Within DFT-r2SCAN, a Nb-for-Ti substitution (Nb<sub>Ti</sub>) in monoclinic HfZr<sub>2</sub>TiSi<sub>4</sub> (#6) (1-in-4 replacement) is found to have a mean density of states in a window of roughly ±0.4 eV centred on E<sub>F</sub> of 0.310 states/eV per atom.

Cd substituting for In in InCl (Cmcm) (12.5% Cd) was studied in DFT (LDA) (remark: doubtful: the moment doesn't fit the electron count, so bands are partly filled on this k-mesh), where its calculated largest energy gap near the Fermi level equals 0.496 eV and its calculated gap between the highest occupied and lowest unoccupied levels equals 0.000 eV.

Within DFT-PBE, V4Co4SnSi3 (P-43m) is found to have a polycrystalline P-wave velocity of 6.879 km/s, a polycrystalline shear wave velocity of 3.781 km/s and a Debye temperature from elastic constants of 520.6 K.

Within PET-MAD-S 1.6 (machine-learned potential), an In-for-Sn substitution (In<sub>Sn</sub>) in rhombohedral BeSnAs<sub>2</sub> (#160) (1-in-7 replacement) is found to have a substitution energy of -0.23 eV.